Computed values

rhombohedral Ga2TeSe [R3m], 2D form, 4 layers; HSE06@PBE (remark: doubtful); electron affinity χ 3.64 eV
Cs3RbIrCuC4 [P3m1]; DFT (PBEsol); ΔEf 0.22 eV per atom
orthorhombic NiGe [Pnma], (001) surface, 8.6 Å film; DFT (PBEsol); E_surf 1.69 J/m²
CdIn2O4 [I41/amd], P substituting for O, 1 in 16; PBE+D3(BJ) (remark: doubtful: it includes the strain energy of another functional's geometry); substitution energy E_sub 5.01 eV